Simulation summary

Al2InScO6 in P-3m1 by GGA-PBEsol => C13 143.9 GPa, C33 314.8 GPa, C44 124.4 GPa, VRH Poisson's ratio 0.292, isotropic aggregate VP 8.275 km s⁻¹, transverse sound velocity vt of the polycrystalline aggregate 4.483 km s⁻¹
BaHSeI in P6_3mc by r2SCAN meta-GGA => C13 11.14 GPa, C33 21.84 GPa, C44 8.69 GPa, VRH Poisson's ratio 0.351, isotropic aggregate VP 2.461 km s⁻¹, transverse sound velocity vt of the polycrystalline aggregate 1.178 km s⁻¹
NiPtHf2Ge2 in R3m by r2SCAN meta-GGA => C13 101.5 GPa, C33 283.2 GPa, C44 74.46 GPa, VRH Poisson's ratio 0.293, isotropic aggregate VP 4.737 km s⁻¹, transverse sound velocity vt of the polycrystalline aggregate 2.563 km s⁻¹
Sr2OPo in P4/nmm by r2SCAN meta-GGA => C13 14.32 GPa, C33 82.25 GPa, C44 15.67 GPa, VRH Poisson's ratio 0.293
KLaSeTe in R3m by r2SCAN meta-GGA => C13 18.06 GPa, C33 42.83 GPa, C44 18.84 GPa, VRH Poisson's ratio 0.245, isotropic aggregate VP 3.506 km s⁻¹, transverse sound velocity vt of the polycrystalline aggregate 2.036 km s⁻¹
NiAs-type SnPt by r2SCAN meta-GGA => C13 92.71 GPa, C33 301.3 GPa, C44 63.25 GPa, VRH Poisson's ratio 0.349, isotropic aggregate VP 4.044 km s⁻¹, transverse sound velocity vt of the polycrystalline aggregate 1.946 km s⁻¹
AgCu2Ga in P4/mmm, on the lattice of AuCu2Ag by HSE12s => C13 76.91 GPa, C33 79.86 GPa, C44 57.37 GPa, VRH Poisson's ratio 0.378, isotropic aggregate VP 3.539 km s⁻¹, transverse sound velocity vt of the polycrystalline aggregate 1.567 km s⁻¹
PbAuSeF in P4/nmm by GGA-PBEsol => C13 60.65 GPa, C33 77.04 GPa, C44 26.44 GPa, VRH Poisson's ratio 0.349, isotropic aggregate VP 3.156 km s⁻¹, transverse sound velocity vt of the polycrystalline aggregate 1.520 km s⁻¹
VCuGa2 in P4/mmm by N12 => C13 105.2 GPa, C33 229.1 GPa, C44 82.43 GPa, VRH Poisson's ratio 0.272, isotropic aggregate VP 5.609 km s⁻¹, transverse sound velocity vt of the polycrystalline aggregate 3.139 km s⁻¹
CrVNb2 in P4/mmm by GGA-PBEsol => C13 145.6 GPa, C33 306.5 GPa, C44 12.01 GPa, VRH Poisson's ratio 0.430, isotropic aggregate VP 5.459 km s⁻¹, transverse sound velocity vt of the polycrystalline aggregate 1.913 km s⁻¹
Ni2Co7 in P-31m by GGA-PBEsol => C13 126.2 GPa, C33 474.0 GPa, C44 103.7 GPa, largest atomic spin magnetic moment 1.710 μ_B, VRH Poisson's ratio 0.287, isotropic aggregate VP 6.525 km s⁻¹
Y2S2Se in R-3m by rev-vdW-DF2 => C13 13.08 GPa, C33 36.00 GPa, C44 6.85 GPa, VRH Poisson's ratio 0.286